Computed values

| Formula | Space group | Functional | Remark | Result |
|---|---|---|---|---|
| tetragonal TaO2(100)/orthorhombic RuGa2(010) interface | - | r²SCAN+rVV10 with HSE06 band edges | this method failed a lab check: a barrier's change between two metals on one substrate | Φ_Bn 0.791 eV; Φ_Bp -0.202 eV |
| chalcopyrite MgGeAs2(110) on cubic CaO(100) | - | r²SCAN+rVV10 with HSE06 band edges | - | VBO (film relative to the substrate) 1.82 eV; CBO (film relative to the substrate) -1.98 eV |
| R-3m RbHoSe2(0001) on P42/nmc HfO2(001), fit 2 | - | r²SCAN+rVV10 | - | ideal work of separation 0.249 J m⁻²; shortest nearest-neighbour distance across the interface 3.12 Å; interfacial dipole shift -1.85 eV |
| Zr3Pb/Al2O3 stack | - | r2SCAN | a learned potential made the glass | vacuum WF of the gate electrode with the dielectric removed 3.62 eV; unrelaxed interfacial separation energy per unit area 1.84 J m⁻² |
| orthorhombic BaGeO3(001) on TiO2(101) (P42/mnm), coincidence cell 2 | - | r²SCAN+rVV10 with HSE06 band edges | - | VBO (film relative to the substrate) -1.61 eV; CBO (film relative to the substrate) 0.521 eV |
| GaAs1−xSbx (x = 0.6875)/AlxGa1−xSb (x = 0.8125) on GaSb(001) | - | HSE06+SOC | - | CBO (second layer relative to the first layer) 0.765 eV; VBO (first layer relative to the second layer) 0.306 eV; calculated band gap E_g of the first layer 0.300 eV; calculated band gap E_g of the second layer 1.37 eV |
| tetragonal GeO2(110) on monoclinic AlWO4(20-1) | - | r²SCAN+rVV10 with HSE06 band edges | - | VBO (film relative to the substrate) -0.906 eV; CBO (film relative to the substrate) 0.513 eV |
| CaFI/MoSSe vdW heterojunction | - | HSE06 with r²SCAN's spin-orbit shift | - | calculated band gap E_g of the bottom layer 1.94 eV; calculated band gap E_g of the top layer 5.25 eV |
| cubic TmMg(110)/zinc-blende ZnTe(110) | - | r²SCAN+rVV10 | this method failed a lab check: work of separation | ideal work of separation 1.57 J m⁻² |
| ilmenite-structured ZnTiO3(10−14) covered by Pd(111) | - | r²SCAN+rVV10 with HSE06 band edges | - | Φ_Bn 1.90 eV |
| Ca-Hg compound Ca5Hg3 | I4/mcm, #140 | r2SCAN | - | energy liberated by reaction with solid Al 0.49 eV per Al atom; relative mass increase Δm/m_0 for the first Al uptake step 13.5 % |
| monoclinic ZrSe3(001) on tetragonal SnO2(100) | - | r²SCAN+rVV10 with HSE06 band edges | - | VBO (film relative to the substrate) 3.06 eV; CBO (film relative to the substrate) 1.15 eV |
| tetragonal YSi2(103)/rhombohedral Bi2Te2Se(0001) | - | r²SCAN+rVV10 | - | shortest nearest-neighbour distance across the interface 3.14 Å; interfacial dipole shift -0.106 eV |
| hexagonal Si3N4(0001)/rhombohedral RbLaO2(0001) | - | r²SCAN+rVV10 | - | ideal work of separation 0.408 J m⁻²; shortest nearest-neighbour distance across the interface 3.03 Å; interfacial dipole shift 2.62 eV |
| CaI2/ZrSe3 vdW heterojunction | - | r²SCAN+rVV10 with HSE06 band edges | - | CBO (top layer relative to the bottom layer) 2.12 eV |
| P63/mmc MoTe2(0001) on I4/mmm Ba2PbO4(001) | - | r²SCAN+rVV10 with HSE06 band edges | - | VBO (film relative to the substrate) 0.423 eV; CBO (film relative to the substrate) -0.778 eV |